Q: What does r2SCAN+rVV10 give for the NiSb2(010) (Pnnm)/Nb2Se9(010) (P-1) interface (remark: this method failed a lab check: work of separation)?
A: The work of separation is 0.653 J/m².